First-principles data

Crystal	Symmetry	System	Functional	Remark	Result
W	Im-3m	in shear on (123) along [-1-11], other stresses relaxed	r2SCAN meta-GGA	-	stiffness of the softest long-wavelength acoustic mode at a shear strain of 17.5% -0.7 GPa
reaction CN* → C* + N* on Ni-terminated δ-Ni2Si(100) (axes b < a < c)	-	-	harmonic transition-state theory on RPBE//rev-vdW-DF2	the surface itself rearranges; a much lower path may exist	log10 of the rate constant of the forward reaction in s⁻¹ at 200 °C -19.6; log10 of the rate constant of the forward reaction in s⁻¹ at 300 °C -14.1; log10 of the rate constant of the forward reaction in s⁻¹ at 400 °C -10.2; log10 of the reverse reaction rate per site in s⁻¹ at unit coverages and 300 °C 1.5
low-density a-InGaZnO$_4$ (ρ = 4.75 g/cm³)	-	In atom (neighbours O at 2.06, 2.10, 2.14, 2.17 and 2.19 Å; nearest metal Zn at 3.08 Å), defect-free, quenched sample 4	r2SCAN meta-GGA	not checked against measurements; a learned potential made the glass	initial-state contribution to the In 1s binding energy shift from the average over In atoms in the defect-free film -0.20 eV
a-InGaZnO (In:Ga:Zn = 5:1:6)	-	Zn atom (bonded to 4 O; 3.44 Å from the defect) at an O vacancy (charge +2; the missing O was bonded to 2 In and 1 Ga; nearest metals In at 2.2 Å, Ga at 2.5 Å, Zn at 3.2 Å, Zn at 3.3 Å and In at 3.3 Å)	HSE06 on r2SCAN geometries	such values missed their lab check; a learned potential made the glass; includes a lasting rearrangement of the glass	⁶⁷Zn NMR quadrupolar coupling parameter C_Q -20.8 MHz